First-principles data

Q: What does PBEsol give for the Ti-Ru-Ir-Al compound Ti2Ru4IrAl3 [P4mm]?
A: The V/N is 13.7 Å³/atom.

Task: estimate the WC result for the molybdenum cobalt silicide MoCoSi [Amm2] (+1.5% uniaxial strain along [001]).
Answer: electronic DOS in a window of about ±0.4 eV centered on the Fermi energy 0.689 states/eV per atom